Simulation summary

According to HSE06 (partly with r2SCAN force constants) + T-matrix, interstitial Mg in wurtzite AlN (space group P63mc) (neutral) (remark: not checked against measurements) has a lowest resonance frequency of phonon scattering from scattering phase shifts, sharp and broad resonances alike of 4.3 THz.

According to RPBE//r2SCAN+rVV10, the reaction AsH2C(CH3)3(g) + Cl* → AsHC(CH3)3* + HCl(g) (exchange with a surface group; the molecule's H atom bonds to the surface group's Cl atom, and the rest of the molecule stays on the surface) at a surface Ga atom on otherwise clean 2×2 reconstruction of the GaAs(111)A face (neighbouring As atom carrying H, lateral cell area 1.66 nm²) (remark: not checked against measurements) has a precursor-state adsorption energy before reaction (negative = bound) of -0.07 eV, a reaction energy with both reactants and products at infinite separation of 1.17 eV, a reaction energy from separated reactants to adsorbed products, before desorption of 1.31 eV and a desorption energy of the volatile product of -0.14 eV.

At the PBE0-D3(BJ) on r2SCAN+rVV10 geometries level, the reaction P=O + HCl → P(Cl)-OH of one molecule with one P=O bond in phosphosilicate glass with one P to eight Si (modelled as Si32P4O74) (at one 1.45 Å bond picked for a low transition state and for a low product, with the attacked P bonded to 4 O, and the double bond's O to 1 P) (remark: not checked against measurements; the glass is a bond-switching model) shows a pre-reactive complex energy relative to the separated reactants (free molecule and empty glass) of 0.92 eV.

At the rev-vdW-DF2 level, Rh-substituted Nb(110) (one host atom replaced in the top layer) (remark: this method missed its lab check on pure metals) shows a ΔE_sub (Rh from Rh(s), Nb to Nb(s)) of -1.17 eV and an E_segr from a like site at 4.6 Å depth to this site (negative if exothermic) of 0.18 eV.